Ni adatom on Si-terminated fluorite NiSi2(111), most stable termination, unreconstructed by RPBE (remark: the same calculation in r2SCAN missed its lab check on pure metals' adatoms; a lower path may exist; this ideal face wouldn't be stable in equilibrium) => migration energy barrier 1.33 eV